Simulation summary

orthorhombic CoFeNiPt [No. 25], (110) surface plane, 4.2 Å thick film by PET-OMat-S (machine-learned potential) => surface energy γ 1.77 J/m^2
EuGe2-type BaSi2, (11-20) surface plane, 8.2 Å thick film by DFT (PBE) => surface energy γ 0.45 J/m^2
tetragonal GeLaPt [No. 109], (110) surface plane, 6.0 Å thick film by DFT (PBE) (remark: doubtful: it includes the strain energy of another functional's geometry) => surface energy γ 0.99 J/m^2
NiAs-type CuSn, (10-10) surface plane, 10.7 Å thick film by PET-OMat-S (machine-learned potential) => surface energy γ 0.69 J/m^2